## SrPd(PO4)2 (C2/c), at 300 K
r2SCAN results
κL along a: 2.3 W/(m K)
lattice thermal conductivity along [010]: 4.3 W/(m K)
c-axis lattice thermal conductivity: 2.6 W/(m K)

## Yb2Sn2O7 (Fd-3m), at 300 K
r2SCAN results
lattice heat conductivity: 4.4 W/(m K)
lattice thermal conductivity κl in the absence of isotopic disorder: 4.4 W/(m K)
κL at 100 nm grain size: 2.6 W/(m K)
lattice thermal diffusivity αL: 1.7 mm²/s
volumetric specific heat at constant volume: 2.59 MJ/(m³ K)
Cv-weighted anharmonic phonon linewidth as % of frequency: 3.3

## monoclinic InIrO₄ (#13), absolute temperature 300 K
r2SCAN results
lattice heat conductivity: 13 W/(m K)
lattice thermal conductivity κl in the absence of isotopic disorder: 13 W/(m K)
κL at 100 nm grain size: 7.8 W/(m K)
lattice thermal diffusivity αL: 5.0 mm²/s
volumetric specific heat at constant volume: 2.70 MJ/(m³ K)
Cv-weighted anharmonic phonon linewidth as % of frequency: 1.1

## monoclinic ZrO2 (P21/c), at 600 K
r2SCAN results
κL along a: 5.0 W/(m K)
lattice thermal conductivity along [010]: 5.9 W/(m K)
c-axis lattice thermal conductivity: 4.6 W/(m K)